RPBE gives an O dangling bond (backed by two Al) near the interface of amorphous Al2O3 on monolayer WSe2 (1.3 Å into the amorphous Al2O3 from interface 1, total charge 0, reaction: O-H + H′2 → O-H′ + HH′) (remark: one path at one site in one model; not checked against measurements) an E$_{TS}$ − E$_{IS}$ of 0.82 eV, an E$_a$,rev of 0.82 eV and an energy of reaction (final minus initial state) of 0.00 eV.

ωB97M-V/C-PCM//B3LYP-D4 predicts that the reaction of the TiO$_2$ model cluster Ti(OH)$_3$-OTi(OH)$_3$ with two molecules of HF in water that breaks the Ti–O bond (extra explicit H2O: 3, etchant: 1 M and pre-associated, path: alternative to the lowest found, first step: metal binds the incoming group) (remark: this method missed its lab check; the metal has fewer neighbors than in many solids, so may react far more easily than its film; the metal may hold too few waters; ωB97M-V's barriers on metals are below measured ones; forms with a further bridge, which can be much lower, were left out) has a Gibbs free energy barrier at 25 °C (largest rise from the reactants or any preceding minimum) of 71.2 kJ mol⁻¹.

LAK on r2SCAN geometries gives an In atom (neighbours O at 2.10, 2.19, 2.20, 2.21 and 2.37 Å; nearest metal Zn at 3.02 Å; 2.1 Å from the defect) at an O vacancy holding one H (charge 0; as H on metal; the missing O was bonded to 1 In and 3 Zn; nearest metals Zn at 1.6 Å, In at 2.1 Å, Zn at 2.1 Å, Zn at 2.1 Å and Zn at 3.1 Å) in In-Zn-O in the amorphous phase (In:Zn at. ratio 1:3) (remark: a learned potential made the glass; it may ionize in a larger cell; this form is never the stable one in HSE06) an integrated s spin density within the atom's PAW sphere of 0.027 electrons, an atomic p spin population (PAW sphere) of 0.022 electrons and a n$_d$↑ − n$_d$↓ in the atom's PAW sphere of 0.006 electrons.

LAK with a full core hole on r2SCAN geometries predicts that an O atom (neighbours Ga at 1.85 Å (which has 4 O), Ga at 1.87 Å (4 O), In at 2.13 Å (5 O)) in amorphous In-Ga-Zn oxide (In:Ga:Zn = 1:3:2) (defect-free, quenched sample 7, 1 eV broadening, energy scale calibrated to ZnO's measured peak) (remark: not checked against measurements; a learned potential made the glass) has a σ$_{peak}$ (O K-edge absorption, 1st of 5 peaks) of 1.01 Mb, a X-ray absorption cross-section σ at the 2nd of 5 O K-edge peaks of 1.02 Mb, an O K-edge XANES peak cross-section (peak 3 of 5) of 0.99 Mb, an O K-edge XAS intensity at the top of peak 4 of 5 (as a cross section) of 0.52 Mb and an O K-edge XAS intensity at the top of peak 5 of 5 (as a cross section) of 0.42 Mb.

HSE06 ΔSCF predicts that a Si atom (bonded to 3 Si at 2.35 to 2.41 Å; 2.1 Å from the defect's centre; 8.7 Å into the Si from the interface) at a Si vacancy (charge -1; spin moment 1 μB; 8.6 Å into the Si from the interface) in a stack of SiO$_2$ layer on the (110) surface of silicon (remark: atoms' shifts narrowly missed their lab check; one small model of the interface; the mean of any spin-split line; the frozen core made Si's shifts 12% too large in test molecules) has a Si 2p BE shift vs. the same atom without the defect of -1.01 eV.

r2SCAN with half a core hole predicts that an O atom (of a hydroxyl; neighbours Ga at 1.96 Å (which has 4 O), In at 2.20 Å (6 O), In at 2.49 Å (6 O); H at 0.982 Å; 0.98 Å from the defect) at interstitial H (charge +1; as a hydroxyl; nearest metals Zn at 2.4 Å, Ga at 2.5 Å, Ga at 2.6 Å, In at 2.8 Å and In at 3.0 Å) in a-InGaZnO$_4$ at a low density of 4.75 g/cm³ (broadening width 1 eV, energies corrected to reproduce the experimental peak in ZnO) (remark: not checked against measurements; a learned potential made the glass; includes a lasting rearrangement of the glass) has a height of the only peak in the O K-edge absorption cross-section of 1.39 Mb.

PBEsol gives adsorbed atomic Cl on the (111) surface of Al in Fm-3m (unreconstructed, with the B step (close-packed, with a triangular microfacet), on the vicinal (332) surface with terraces 13.1 Å wide, one Cl per 8.5 Å of step, with Cl in the terrace's middle, bonded to 2 Al of the terrace) (remark: converged only to about 0.04 eV) a work-function shift Δφ with respect to the clean surface of 0.13 eV.

r2SCAN-D4/SMD//B3LYP-D4 predicts that the wet-etch step in which HF and H$_3$O⁺ in water jointly break the Si-N bond of the SiCN cluster model Si(OH)$_3$-N(CH$_3$)SiH$_3$ (explicit solvation by 3 extra waters, 1 molar etchant in preassociated form, associative channel) (remark: this method missed its lab check; the change with temperature is unreliable; ωB97M-V's Si-N barriers are far below those from measured etch rates) has a log10 of the reaction rate per bond in 1/s from the Eyring equation at 80 °C with the preassociated etchant complex at 1 M of 9.3.